Computed values

When a Ge atom occupying an Al lattice site in Al4 Cu1 Mo1 [I4/mmm] (1 in 16) is calculated with HSE06, the density of states within about 0.4 eV of the Fermi level is 0.170 states/eV per atom.

We ran HSE12 on a neutral La vacancy (next to 3 As, 1 Sb and 2 Te) in La4SbAs2Te [P2/m] (32-atom cell) and found that its density of states within about 0.4 eV of the Fermi level is 0.128 states/eV per atom.

We ran PBEsol on a neutral Sr monovacancy in In2 Mg2 Sr1 Zn2 [R-3m] (49-atom cell) and found that its density of states within about 0.4 eV of the Fermi level is 0.335 states/eV per atom.

When MoPd3Se8 [R-3] is calculated with HSE06 (remark: doubtful: a missing or small moment may come from starting with too little spin, or none), the density of states within about 0.4 eV of the Fermi level is 0.486 states/eV per atom and the energy of mixing from PdSe2 and MoSe2 in the Pa-3 structure is 5.603 meV/atom.

When Cu1 Ti5 [Cmmm] is calculated with PBEsol, the density of states within about 0.4 eV of the Fermi level is 1.460 states/eV per atom.

We ran PBEsol on a Pb atom occupying a Sb lattice site (site 2 of 3) in Ba2 Pd3 Sb4 Y1 [C222] (1 in 12) and found that its density of states within about 0.4 eV of the Fermi level is 0.396 states/eV per atom.

When a Pt atom occupying a Pd lattice site in Ag1 Ca4 Pd1 [P4/mcc] (1 in 4) is calculated with LDA, the density of states within about 0.4 eV of the Fermi level is 0.693 states/eV per atom.

We ran LDA on a neutral Ni interstitial in Ni3Cu3S8 [R-3m] (28-atom cell) and found that its density of states within about 0.4 eV of the Fermi level is 0.688 states/eV per atom.

When Sc4FeBi [C2/c] is calculated with r2SCAN+SOC, the density of states within about 0.4 eV of the Fermi level is 0.810 states/eV per atom.

When Ca2LaIr [Pnma] is calculated with PBEsol, the density of states within about 0.4 eV of the Fermi level is 0.814 states/eV per atom.

When Al3 Co1 Pt1 Rh1 [P4mm] is calculated with PBEsol, the density of states within about 0.4 eV of the Fermi level is 0.448 states/eV per atom, the spin polarisation near the Fermi level is 6.88 % and the largest spin moment on one atom is 0.631 μB.

When a Fe atom occupying a Co lattice site in Co2 Mg1 P2 [I4/mmm] (1 in 10) is calculated with LDA, the density of states within about 0.4 eV of the Fermi level is 0.541 states/eV per atom.

We ran r2SCAN+D3(BJ) on a neutral Pd vacancy (site 2 of 3) in Pd5Ag [P4/mmm] (54-atom cell) and found that its density of states within about 0.4 eV of the Fermi level is 1.379 states/eV per atom.

We ran WC on Au1 Mg4 Pt1 Rh2 [R-3m] and found that its density of states within about 0.4 eV of the Fermi level is 0.273 states/eV per atom.

When Zn substituting for Pt (next to 6 Y) in Y6Pt13Ga4 [Im-3m] (1 in 26) is calculated with HSE06, the density of states within about 0.4 eV of the Fermi level is 0.318 states/eV per atom.

When As2 Mg1 Sc1 Zn1 [P3m1] is calculated with HISS, the density of states within about 0.4 eV of the Fermi level is 0.348 states/eV per atom.